Simulation summary

[Mn(H2O)6]³⁺ dissolved in water, octahedral geometry, quintet state by B3LYP-D4/C-PCM with 12 explicit outer waters → average Mn–O distance to the coordinated water molecules 2.043 Å, avg. no. of H-bonds donated to outer H₂O 11.7, mean count of accepted hydrogen bonds from outer-sphere water 1.7
amorphous In-Ga-Zn-O (In:Ga:Zn = 4:1:1), In atom (neighbours O at 2.06, 2.25, 2.26, 2.27 and 2.29 Å; H at 1.83 Å; nearest metal Zn at 3.12 Å; 1.83 Å from the defect) at interstitial H (charge -1; as H on metal; nearest metals In at 1.8 Å, In at 2.0 Å, In at 2.9 Å, In at 3.0 Å and Ga at 3.0 Å) by r2SCAN ΔSCF (remark: not checked against measurements; a learned potential made the glass; usually not the lowest form at this charge; without the cell's charged background, about 0.2 eV higher per unit of positive charge) → In 3d core-level shift (CLS) from the mean In binding energy in the pristine film -0.30 eV
a-InGaZnO4 (6.9 OH/nm²), C atom (in C5HF6O2; bonded to H and 2 C) of reacted hexafluoroacetylacetone (enol) (split into C5HF6O2 (on Ga) and H (on O)), adsorption density 0.86 nm⁻² by HSE06 ΔSCF on r2SCAN+rVV10 geometries (remark: not checked against measurements; one small patch, and a learned potential made the glass; the surface is metastable, as it has a lower form; other products may be lower; less sure, as electrons probably drifted into a level that the hole pulls down) → C 1s core-electron binding energy shift (ΔCEBE) relative to C bonded to H and 2 C in the free Hhfac molecule -1.62 eV
SiMe2(NMe2)2 adsorbed on bare β-Mo2N(001), non-dissociative adsorption, θ = 0.69 nm⁻² by vdW-DF2 (remark: the same calculation in r2SCAN+rVV10 missed its lab check; the surface is metastable, as it has a lower form) → adsorption energy, defined as E(adsorbate/surface) − E(surface) − E(free adsorbate) -1.17 eV
chlorine substituting for oxygen in amorphous indium gallium zinc oxide (In:Ga:Zn = 3:2:1), O site originally coordinated by two Ga (1.88, 1.89 Å) and two In (2.25, 2.29 Å), Fermi level at the CBM, relative to ½Cl2 and ½O2 by HSE06 hybrid DFT (remark: a learned potential made the glass; not checked against measurements; one site in one model) → defect formation energy E^f[X^q] for q = +1 2.88 eV, defect formation energy E^f[X^q] for q = -1 3.38 eV
CHCHC* → CHC* + CH* on Ir(111) by optB88-vdW//rev-vdW-DF2 (remark: the same calculation in rev-vdW-DF2 missed its lab check) → barrier height from the adsorbed reactant to the transition state 1.30 eV
bare (110) face of NiAl, O atom (bonded to 2 Al and Ni of the surface; one of 3 alike) of reacted O3 (split into 3 × O (on Al and Ni)), adsorption density 1.08 nm⁻² by r2SCAN on r2SCAN+rVV10 geometries (remark: other products may be lower) → ground-state partial charge on O from Bader analysis -1.50 e, QTAIM charge of O in the presence of the core hole, including the hole's charge -0.95 e, increase in the adsorbate's Bader electron population with the core hole (an overestimate of the charge transfer) 0.46, range (max − min) of O 1s shifts over like atoms in the initial-state approximation 0.14 eV
C2H2 adsorbed on α-cristobalite SiO2(101) with 4.9 single silanols per nm², coverage 0.61 per nm², intact by rev-vdW-DF2//r2SCAN+rVV10 (remark: the same calculation in r2SCAN+rVV10 missed its lab check; at best metastable, as a reacted form is lower in r2SCAN+rVV10) → adsorption energy, defined as E(adsorbate/surface) − E(surface) − E(free adsorbate) -0.31 eV
CHCHC adsorbate on the Si termination of TiSi(210) (axis convention b < c < a) by r2SCAN+rVV10//rev-vdW-DF2 (remark: the same calculation in rev-vdW-DF2 missed its lab check) → E_form using CH4 gas and H2 gas as references 3.81 eV
TiO2 (anatase, 8 f.u. cell, 1 Zr in place of Ti), (001) film at -2% biaxial strain, space group P2, the ideal anatase cell's axes a ≤ b, single domain at 0 K and fixed strain by DFT (PBEsol) (remark: the same calculation in r2SCAN+rVV10 missed its lab check; its symmetry isn't settled) → average total (electronic + ionic) dielectric constant 38.9, total (electronic + ionic) out-of-plane dielectric constant 27.3, ε_a(0) 44.7, b-axis static k value 44.7, static relative permittivity along the c axis 27.3
Al(CH3)3(ads) → Al(CH3)2(ads) + CH3(ads) on θ-CuAl2(001) (Al termination, CH3 precoverage 4.1 nm⁻²), 1.46 nm² surface supercell by harmonic transition-state theory on r2SCAN+rVV10//rev-vdW-DF2 (remark: the same calculation in rev-vdW-DF2 missed its lab check on clean surfaces' barriers; the saddle has no imaginary mode on a rigid slab; the surface itself rearranges; may be too fast, as any rise to the separated fragments isn't counted) → log10 γ (reaction probability per gas-phase collision with the surface, no blocking by the layer, 300 °C) 0.0
C on Si's site near the interface of nitrided SiO2 on 4H-SiC(11-20), on the 4H-SiC side, 3.7 Å from interface 2, site with 4 C nearest neighbors by TASK (remark: one site in one model; the same calculation in HSE06 missed its lab check) → position of the 0/-1 charge transition level relative to the valence-band maximum of 4H-SiC 2.89 eV